Calculated properties

| formula | space group | system | functional | remark | result |
|---|---|---|---|---|---|
| intermetallic Pd3Au | I4/mmm | (100) surface, 9.8 Å thick | r2SCAN+SOC | - | work function 5.16 eV |
| Ta5Mo2 | R-3m | Zr substituting for Ta (next to 4 Mo and 10 Ta), 20% Zr | r2SCAN+SOC | - | density of states N(E) averaged over approximately E_F ± 0.4 eV 0.959 states/eV per atom |
| rubidium niobium sulfide (RbNbS3) | Cmc21 | - | SevenNet-0 (machine-learned potential) | - | minimum optical phonon frequency ω_min at the Γ point (imaginary modes negative) 22.00 cm⁻¹ |
| MgMoRh2 | P4/mmm | Ca substituting for Mg, 1 in 8 | r²SCAN | - | density of states N(E) averaged over approximately E_F ± 0.4 eV 0.649 states/eV per atom |
| intermetallic CrRh3 | I4/mmm | (100) surface, 7.5 Å thick | PBEsol | - | mean NN distance 2.541 Å; film thickness t from the outermost nuclear positions 5.495 Å; shortest interatomic distance d_min 2.517 Å |
| palladium bismuth oxide (Pd6BiO8) | Fm-3m | neutral antisite bismuth on the palladium sublattice, 30-atom simulation cell, with respect to the elemental phases | MS1 | doubtful: it includes the strain energy of another functional's geometry | defect formation energy -0.35 eV |
| Ir2Pd2Co3NiSi4 | Fmm2 | - | r²SCAN | - | atomic volume 12.3 A^3/atom |
| In4NP3 | - | (11-20) surface slab, about 10 Å thick, with antimony in place of the outermost phosphorus | HISS | - | calculated band gap E_g 1.48 eV |
| MgCdZnO3 | P2/m | neutral O vacancy (next to 2 Cd and 4 Mg), 24-atom cell, from the pure elements | r2SCAN+D3(BJ) | - | defect formation energy 4.65 eV |
| ordered Hf0.75Zr0.25Si2 | Cm | - | r²SCAN | - | bulk modulus B_0 133 GPa |
| protactinium chloride (PaCl4) | - | (001) surface slab, about 8 Å thick, with fluorine in place of the outermost chlorine | r²SCAN | - | total magnetic moment per atom 0.20 μB/atom |
| Sc3In2Se6 | C2/m | - | r²SCAN | - | shortest interatomic distance d_min 2.688 Å |
| intermetallic Sr3Au9Ag2 | C2/m | nickel incorporated on the gold sublattice (8-fold site), 1/18 substitution | HSE06 | - | density of states N(E) averaged over approximately E_F ± 0.4 eV 0.268 states/eV per atom |
| ordered LiMg0.5Zn0.5N | R3m | (11-20) surface, 8.7 Å thick | HSE06 | - | mean NN distance 2.056 Å; film thickness t from the outermost nuclear positions 7.870 Å; shortest interatomic distance d_min 1.989 Å |
| intermetallic MnCu3Al4 | P4/mmm | (110) surface, 8.2 Å thick | PBEsol | - | total magnetic moment per atom 0.31 μB/atom |
| intermetallic ScAgCuIn | F-43m | (110) surface, 6.9 Å thick | r²SCAN | - | work function 4.22 eV |
| barium gold gallium germanide (Ba2AuGa3Ge4) | P-4m2 | neutral vacancy on the gallium sublattice (4-fold site), 30-atom simulation cell, with respect to the elemental phases | MACE-MPA-0 (machine-learned potential) | - | defect formation energy 0.39 eV |
| CsCaSbCl6 | P312 | (11-20) surface, 10.5 Å thick | PBEsol | - | surface energy per unit area 0.19 J m⁻² |
| barium lanthanum tantalum oxide (Ba2LaTaO6) | R-3 | hafnium incorporated on the barium sublattice, 1/8 substitution | HSE06 | doubtful: it includes the strain energy of another functional's geometry | substitutional energy 3.54 eV |
| calcium zinc silicide (Ca3Zn2Si4) | C2/m | (001) surface, 16.2 Å thick | PET-OMat-S (machine-learned potential) | - | surface energy per unit area 0.86 J m⁻² |
| VMo6 | R-3m | (10-11) surface, 11.2 Å film | r²SCAN | - | work function 3.92 eV |
| SrSnS2F | P4/nmm | (100) surface, 5.8 Å thick | PBEsol | - | work function 4.87 eV |
| intermetallic CrPt2 | Fmmm | neutral antisite chromium on the platinum sublattice, Cr-rich limit, 36-atom supercell | r²SCAN | - | defect formation energy -0.11 eV |
| BaAgF5 | P-1 | (100) surface, 8.3 Å film | vdW-DF2 | - | ionization potential 7.17 eV |